Calculated properties

compound  system  functional  remark  transition level above valence band of amorphous InGaZn4O7 (0/-1) [eV]
interstitial O atom in the vicinity of the a-HfO₂/a-InGaZn₄O₇ interface  0.1 Å into amorphous InGaZn₄O₇ from interface 2, bonded to 2 O at charge +2 and to 1 Ga + 1 Hf + 1 Zn at charge -2  r²SCAN  one site in one model; a metastable level in HSE06; the glass itself may hold the carrier; the same calculation in HSE06 missed its lab check  1.15